DFT results

Calculations on TiSn3S2Se4Te2 in P3m1 (on the lattice of TiMo3S2Se4Te2) with r2SCAN+D3(BJ) yield a nearest-neighbor distance averaged over all atoms of 2.666 angstrom and a ⟨dNN⟩ (Sn site, 6-fold coordination) of 2.642 angstrom.
With PBEsol+DMFT, we obtain for ScCo2Ga in Cmcm a theoretical band gap of 0.00 eV.
With HSE, we obtain for MnCr₄AgSe₈ in F4̄3m, no. 216 (remark: doubtful: it includes the strain energy of another functional's geometry) an E_f of -0.81 eV/atom.
Calculations on Al₂PAs in R3m, no. 160 (-0.8% (101̄0) biaxial strain) with HSE yield a longest Al–neighbour distance in the first coordination sphere of 2.441 angstrom and an out-of-plane strain ε⊥ for the (101̄0) orientation of 0.527 %.